crystal & case & method & remark & result \\
\hline
amorphous 2:1:2 indium-gallium-zinc oxide & O vacancy holding one H (charge 0; as H on metal; the missing O was bonded to 2 In and 1 Zn; nearest metals Zn at 1.8 Å, In at 2.2 Å, In at 2.3 Å, Zn at 2.9 Å and Ga at 3.5 Å) & r2SCAN & not checked against measurements; a learned potential made the glass; it may ionize in a larger cell; this form is never the stable one in HSE06 & overall ESR hyperfine broadening from In, Ga and H nuclei (standard deviation σ) 247.9 mT; overall ESR hyperfine broadening from In, Ga and H nuclei (standard deviation σ, single dominant nucleus excluded) 81.7 mT; effective fraction of the ~160-atom cell over which the spin is delocalised (participation ratio) 0.052 \\
non-crystalline Ga-Zn oxide of metal composition Ga:Zn = 5:1 & O vacancy holding one H (charge 0; as H on metal; the missing O was bonded to 3 Ga; nearest metals Ga at 1.5 Å, Ga at 2.9 Å, Ga at 3.1 Å, Ga at 3.2 Å and Ga at 3.3 Å) & HSE06 on r²SCAN geometries & not checked against measurements; a learned potential made the glass; this form is never the stable one in HSE06 & overall ESR hyperfine broadening from In, Ga and H nuclei (standard deviation σ) 71.5 mT; overall ESR hyperfine broadening from In, Ga and H nuclei (standard deviation σ, single dominant nucleus excluded) 26.7 mT; effective fraction of the ~170-atom cell over which the spin is delocalised (participation ratio) 0.039 \\
non-crystalline In-Zn oxide of metal composition In:Zn = 5:1 & O vacancy with one H 2.3 Å away (charge 0; as H on metal; the missing O was bonded to 3 In; the metals nearest to the vacant site are In at 1.9 Å, In at 2.1 Å, In at 2.2 Å, In at 2.9 Å and In at 3.3 Å) & r2SCAN & not checked against measurements; a learned potential made the glass; it may ionize in a larger cell; this form is never the stable one in HSE06 & overall ESR hyperfine broadening from In, Ga and H nuclei (standard deviation σ) 170.1 mT; overall ESR hyperfine broadening from In, Ga and H nuclei (standard deviation σ, single dominant nucleus excluded) 115.2 mT; effective fraction of the ~170-atom cell over which the spin is delocalised (participation ratio) 0.075 \\